r2SCAN+DMFT at 600 K with a fixed double counting gives BaCr2As2 (I4/mmm) a share of the density of states projected onto magnetic ions at the poorer gap edge in dynamical mean-field theory (0 if there is no gap or a wide band sets it) of 0.00 %.